PBEsol run on bare Si(001) slab with the (2×1) reconstruction, band of the scissor of GeH2 bonded to Ge (mixed with the scissor of GeH2 bonded to Ge and Si; one mode per cell) at the reacting site after the step Ge2H6(g) → Ge2H5* + H* (at neighbouring atoms of two dimers in one row (bare Si and bare Si)), in-plane cell area of 2.4 nm² (remark: not checked against measurements; the product may have lower forms; rough, from few k-points) finished: total in-plane IR intensity per cell (both components added) = 120 km/mol
rev-vdW-DF2 run on amorphous SiO2 with 4.1 OH/nm², band of the antisymmetric deformation of CH3 bonded to Si (4 modes per cell) at the reacting site after the step O-H* + O-SiMe2(NMe2)* → (O)2SiMe2* + HNMe2 (earlier: SiMe2(NMe2)2 binds at O-H and loses NMe2 as HNMe2), in-plane cell area of 1.5 nm² (remark: not checked against measurements; one small patch, and a learned potential made the glass; the product may have lower forms) finished: infrared intensity I⊥ (per cell, field perpendicular to the surface plane) = 4.2 km/mol